cubic Rb4SeS4 [P-43m] by PBE => static dielectric constant 17.2
sulvanite Cu3NbSe4 [P-43m] by PBE+D3(BJ)-ATM => static dielectric constant 8.2
HgZn3S4 [P3m1], -1.5% biaxial strain in the (0001) plane by PBE (remark: doubtful) => static dielectric constant 11.5
tetragonal In2Te5 [I4/m] by r²SCAN+D4 => static dielectric constant 21.2
trigonal GeSi5C6 [P3m1] by PBEsol => static dielectric constant 10.6
HfSiO4 [Cmmm] by PBEsol => static dielectric constant 21.8; vs expt.: HfSiO4 (amorphous): static permittivity = 15
ScGa4AlN6 [Cm] by PBE => static dielectric constant 11.2
tetragonal PbSiC2 [P-4m2] by PBE (remark: doubtful) => static dielectric constant 16.8
rhombohedral Ba2PCl [R-3m] by PBEsol (remark: doubtful) => static dielectric constant 16.9
orthorhombic CaI2 [Pnnm] by r²SCAN => static dielectric constant 7.2
In2O2ClBr [Pmm2], +0.75% shear strain between [100] and [001] by PBE+D3(BJ) => static dielectric constant 8.0
MgZnO2 [R-3m], -0.75% uniaxial strain along [0001] by PBEsol => static dielectric constant 15.9
Mg2ZnO3 [P-3m1], -0.5% uniaxial strain along [0001] by PBEsol => static dielectric constant 13.7
hexagonal La2O2S [P-3m1], biaxially strained by +2.4% in the (11-20) plane, cell otherwise fixed by PBEsol => static dielectric constant 18.6
hexagonal ordered W0.75Mo0.25S2 [P-6m2] by PBE+D3(BJ) => static dielectric constant 12.0
rhombohedral La2ScAlO6 [R-3], (0001)-plane biaxial strain: +0.8% by PBEsol => static dielectric constant 33.3
half-Heusler LiZnP, biaxially strained by +2% in the (001) plane, cell otherwise fixed by PBE (remark: doubtful) => static dielectric constant 17.6; vs expt.: unstrained LiZnP (zincblende, F-43m): static permittivity = 9.6
orthorhombic GaAl2N3 [Immm] by PBE => static dielectric constant 28.5
trigonal Mg3SeTe2 [P3m1] by LDA => static dielectric constant 7.8
tetragonal ordered AlP0.5As0.5 [P-4m2], (001)-plane biaxial strain: +1.2% by PBE => static dielectric constant 11.1
Al2ScN3 [P3m1], +4.5% uniaxial strain along [1-100] by PBEsol => static dielectric constant 11.3
monoclinic B4N3P [Cm], (001)-plane biaxial strain: -1.5% by PBEsol => static dielectric constant 9.0
CdMg3S3Se [P3m1] by PBEsol => static dielectric constant 7.5
tetragonal ZrO2 [P42/nmc], uniaxial [100] strain of +1% by PBEsol => static dielectric constant 57.8; vs expt.: unstrained ZrO2 (tetragonal, P42/nmc): static permittivity = 26 (ceramic, 298 K, at 100 kHz)
rhombohedral NaLuS2 [R-3m] by PBE => static dielectric constant 13.7
tetragonal LuOI [P4/nmm] by PBE+D3(BJ) (remark: doubtful) => static dielectric constant 14.2
NaH [Fm-3m] by PBE => static dielectric constant 9.8
3C-SiC [F-43m], [001], [110] shear strain component = +1.5% by PBE => static dielectric constant 10.3; vs expt.: unstrained SiC (3C, F-43m): static permittivity = 10
rhombohedral InGaO3 [R32], biaxially strained by -2.25% in the (10-10) plane, cell otherwise fixed by PBE => static dielectric constant 14.0
CdI2-type SnSe2 by PBE+D3(BJ) (remark: doubtful) => static dielectric constant 22.0; vs expt.: static permittivity = 10 (along c, infrared reflectivity)
orthorhombic NaO [Immm] by PBE => static dielectric constant 5.3
GaN, (11-20)-plane biaxial strain: +2.4% by PBE (remark: doubtful) => static dielectric constant 11.7; vs expt.: unstrained GaN (P63mc): static permittivity = 9.3